Crystal	Space group	System	Theory	Remark	Result
monoclinic Ba<sub>2</sub>BiTaO<sub>6</sub>	-	+3% biaxial strain parallel to (100)	r2SCAN	without LO-TO splitting	highest optical phonon frequency at Γ 747 cm⁻¹
monoclinic MgV<sub>2</sub>O<sub>2</sub>F<sub>8</sub>	C2/m	-	HSE06+D3(BJ)	-	volume per atom 14.0 A^3/atom
tetragonal Ag<sub>2</sub>ZnGeTe<sub>4</sub>	I-42m	-	r2SCAN	-	lowest optical phonon frequency at Γ (imaginary shown as negative) 33.68 cm⁻¹; mean phonon thermal conductivity κ<sub>ph</sub> at a temperature of 300 K 1.601 W/m·K; κ<sub>L</sub> (⊥ c, 300 K) 1.757 W/m·K; c-axis lattice thermal conductivity at 300 K 1.289 W/m·K; isotopically pure lattice thermal conductivity κ<sub>pure</sub> at 300 K, averaged over x, y and z 1.618 W/m·K
BeAg2TiSe4	I-4	-	HSE06	-	formation energy per atom -0.71 eV per atom
orthorhombic ordered HgSe<sub>0.75</sub>Te<sub>0.25</sub>	Amm2	-	PBEsol	-	calculated band gap E<sub>g</sub> 0.00 eV
tetragonal Fe<sub>5</sub>Al<sub>4</sub>Si (iron aluminum silicide)	P4/mmm	-3% biaxial strain parallel to (110)	PBEsol	-	net magnetization 0.22 μB per atom
rhombohedral V<sub>6</sub>Mo intermetallic	R-3	-3% biaxial strain parallel to (0001)	r2SCAN	-	lowest optical phonon frequency at Γ (imaginary shown as negative) 142.8 cm⁻¹
tetragonal SrMo<sub>2</sub>SiGeC	P4mm	-	vdW-DF-cx	-	mean density of states in a window of roughly ±0.4 eV centred on E<sub>F</sub> 0.482 states/eV per atom